Computed values

CoNi3GeSi3 (space group Pm), neutral Ge vacancy, 32-atom cell by DFT-PBEsol => density of states N(E) averaged over approximately E$_{F}$ ± 0.4 eV 0.383 states/eV per atom
ordered Sc$_{0.75}$In$_{0.25}$N (space group C2/m, no. 12) by DFT-PBEsol => unit-cell edge length a 10.55 angstrom, length of lattice vector b 3.201 angstrom, unit-cell parameter c 5.523 angstrom, density 5.524 g/cc, mean distance to the closest neighbouring atom 2.217 angstrom, β (conventional cell) 99.72 deg
(11-20)-oriented lead sulphide surface (space group P6$_{3}$mc, no. 186), 4.1 Å film by revPBE => calculated lowest direct band-gap energy E$_{dir}$ 2.100 eV; vs experiment: bulk PbS (rocksalt, Fm-3m): smallest direct gap = 0.41 eV (300 K)
CoLiAs (space group P4/nmm, no. 129) by DFT-PBE => volume per atom 14.4 A^3/atom
HfSnSe2S2, sheet by DFT-PBEsol (remark: doubtful: it includes the strain energy of another functional's geometry) => enthalpy of formation -0.85 eV per atom
FePSe$_{3}$ (space group R-3, no. 148), 2D form, 2 layers by PBE+D3(BJ) (remark: doubtful) => ionisation energy 4.79 eV
Sc2GaAlN4 (space group P4/mmm) by DFT-PBEsol (remark: doubtful) => orientationally averaged electronic relative permittivity ε$_{r}$,∞ 11.62, isotropically averaged refractive index n(λ → ∞) 3.409
AlGa$_{2}$ScO$_{6}$ (space group Cm, no. 8), neutral O vacancy (next to 1 Ga and 2 Sc), 30-atom cell, from the pure elements by DFT-PBE => E$_{f}$ 4.60 eV
barium ditelluride (space group I4/mcm, no. 140), neutral Ba vacancy, 24-atom cell by rSCAN => calculated width of the largest electronic gap close to E$_{F}$ 0.601 eV, calculated ε(lowest unoccupied) − ε(highest occupied) 0.000 eV
beta-Si3N4 (space group P63/m), neutral Si vacancy, 42-atom cell by SCAN => total magnetization of the cell 4 μ_B, maximum atom-resolved spin moment 0.744 μ_B
(010)-oriented B27 titanium monosilicide surface, 7.3 Å film by DFT-PBEsol => density of states N(E) averaged over approximately E$_{F}$ ± 0.2 eV 0.675 states/eV per atom
(0001)-oriented α-cobalt metal surface (space group P6$_{3}$/mmc, no. 194), 11.9 Å film by DFT-PBEsol => net spin moment 1.63 μ_B/atom